DFT results

subsurface interstitial S under the stepped Rh(211) surface, 1.4 S atoms/nm², most stable site 2.15 to 4.3 Å deep by rev-vdW-DF2 (remark: metastable, as a structure with a displaced host atom lies lower) → frozen-host frequency of the lowest-lying of the three vibrational modes of the sulfur atom 427 cm^-1, frequency ν of the second stiffest of the three localized S modes with the host held fixed 450 cm^-1, highest of the three S normal-mode frequencies in a rigid host 466 cm^-1